Task: estimate the Meep, on r2SCAN with the gap of HSE06 result for Ba9Pb16Zr6Ti2O25Se2S14 (Fmm2).
Answer: polarization extinction ratio (PER) of the wire grid at 365 nm 43.3 dB and TM transmittance of the wire-grid polarizer at 365 nm 61 %

Q: What does r²SCAN give for ZrSnO4 (Cmmm) (temperature: 300)?
A: The maximum directional lattice thermal conductivity at 300 K from the Boltzmann transport equation with r2SCAN is 39.34 W/m-K, the isotopically pure average lattice thermal conductivity at 300 K (r2SCAN, BTE) is 30.30 W/m-K, the fractional four-phonon contribution to the inverse lifetime of heat-carrying phonons at 300 K from Boltzmann transport theory at the r2SCAN level is 3.8 %, the MFP below which phonons contribute 50% of κ_lat at 300 K (r²SCAN, BTE) is 63.6 nm, the κ_lat along the a axis at 300 K from the phonon Boltzmann equation in r2SCAN is 25.33 W/m-K and the r2SCAN lattice thermal conductivity κL in the b direction at 300 K from the phonon Boltzmann equation is 23.68 W/m-K.

Q: What does AMSET without the carriers' screening of phonons (r2SCAN's bands fitted to HSE06's, with spin-orbit coupling) give for scheelite-type rubidium pertechnetate (I4_1/a) (temperature: 900, bands: hse06, carriers: electrons, doping: 19)?
A: The AMSET thermopower at n = 10¹⁹ cm⁻³ and T = 900 K is -604 μV/K, the AMSET power factor at 900 K and optimal electron doping is 0.5 μW/(cm K²), the AMSET power factor at 900 K and optimal electron doping along the most favourable axis is 0.7 μW/(cm K²), the best-to-worst-axis S²σ ratio at 900 K from AMSET, at the electron concentration that maximizes the best-axis S²σ is 4.9 and the maximum figure of merit zT under electron doping at 900 K using an assumed lattice thermal conductivity is 0.05.

Q: What does r²SCAN give for tungsten phosphide (P4_2mc)?
A: The elastic shear modulus is 145 GPa and the Young's modulus of elasticity is 367 GPa.

Task: estimate the PBEsol result for Dy6MgSc2HfS14 (P2/m) (compare: mixture) (remark: 4f levels left out).
Answer: volume V from the PBE functional revised for solids (PBEsol) 20.42 Å3/atom and PBEsol formation enthalpy ΔHf at 0 K -2.003 eV/atom

Task: estimate the r²SCAN result for CuLiO (I4_1/acd).
Answer: net spin moment 0.00 μB/atom

Q: What does the Boltzmann equation for a metal (on r2SCAN's electron-phonon coupling, with PBEsol's spin-orbit correction) give for HfScN2 (P4/mmm) (spin-orbit: if heavy)?
A: The phonon contribution to the electrical resistivity at 300 K at the r2SCAN level, with any spin-orbit coupling (SOC) correction included is 10.22 μΩ-cm, the ρph(300 K) along the best-conducting direction (r2SCAN, SOC-corrected where applicable) is 9.68 μΩ-cm, the resistivity anisotropy ρ_max/ρ_min (r2SCAN, with any spin-orbit correction) is 1.09, the electron MFP at 300 K (r²SCAN, incl. SOC correction if any) is 11.0 nm, the r2SCAN Drude scattering time τ of electrons at 300 K, including any SOC correction is 10.3 fs and the r2SCAN resistivity of a square wire of width 8 nm at 300 K, including any spin-orbit correction is 19.1 μΩ-cm.

Q: What does r²SCAN give for the (110) surface plane of ZrRbCsTe3 (Pbcm)?
A: The E_surf is 0.21 J m⁻².

Task: estimate the r2SCAN+rVV10 result for hafnium oxysulfide (I4/m).
Answer: B0 96 GPa

Q: What does r²SCAN give for the (21-31) surface plane of Ba3Ti3O12B2 (P-62m)?
A: The E_surf is 1.11 J m⁻².

Q: What does r²SCAN give for MgTeO4 (Cmmm)?
A: The elastic shear modulus is 91 GPa and the Young's modulus of elasticity is 226 GPa.

Task: estimate the r²SCAN result for the (010) surface plane of MnGeO4 (Cmmm).
Answer: E_surf 0.99 J m⁻²